{"formula": "MgSnN2", "sg": "P3m1", "xc": "PBEsol", "elastic constant C44 [GPa]": 47.98, "Poisson's ratio (Hill average)": 0.298, "longitudinal speed of sound in a polycrystal [km/s]": 6.267, "transverse speed of sound in a polycrystal [km/s]": 3.363, "elastic Debye temperature [K]": 463.9}
{"formula": "Al3Ga2PAs4", "sg": "R3m", "xc": "PET-OMat-S (machine-learned potential)", "elastic constant C44 [GPa]": 36.00, "Poisson's ratio (Hill average)": 0.246, "Vickers hardness (empirical estimate) [GPa]": 6.158, "longitudinal speed of sound in a polycrystal [km/s]": 5.524, "transverse speed of sound in a polycrystal [km/s]": 3.206, "elastic Debye temperature [K]": 372.1}
{"formula": "HfNbCN", "sg": "P3m1", "xc": "PET-MAD-S 1.6 (machine-learned potential)", "elastic constant C44 [GPa]": 142.2, "Poisson's ratio (Hill average)": 0.242, "longitudinal speed of sound in a polycrystal [km/s]": 6.796, "transverse speed of sound in a polycrystal [km/s]": 3.965, "elastic Debye temperature [K]": 581.1}
{"formula": "Ta4CrC5", "sg": "R-3m", "xc": "SevenNet-l3i5 (machine-learned potential)", "elastic constant C44 [GPa]": 171.3}